ωB97M-V/SMD//B3LYP-D4 run on first transition state in the aqueous cleavage of the Si-B bond of SiH2(OH)-BH3⁻ (a cluster model of boron-doped silicon) by F⁻ with NH4⁺, 3 further explicit waters, etchant at 1 mol/L, its parts already together, direct path with no adduct; at this point: 2 H transfers finished: Si-B Wiberg bond order (bond to the leaving group) = 0.96, intrinsic atomic orbital charge on the central Si = 0.99 e, intrinsic atomic orbital charge on the leaving B = -0.59 e